1. Na3BiS4 [P-42_1c]: r2SCAN+rVV10 total magnetic moment per atom 0.00 μ_B/atom
2. Rb2Zr11NbTe8(001) surface [Cmmm]: r2SCAN meta-GGA surface formation energy 0.23 J m-2
3. NpGa2Si [Cmcm], species: H2O O2: r2SCAN meta-GGA negative of the reaction energy for H2O uptake 2.86 eV per molecule, first-step H2O uptake by mass 0.9 %, negative of the reaction energy for O2 uptake 9.42 eV per molecule, first-step O2 uptake by mass 2.6 %
4. monoclinic Li2ZrO3 [C2/c]: r2SCAN+rVV10 total magnetic moment per atom 0.00 μ_B/atom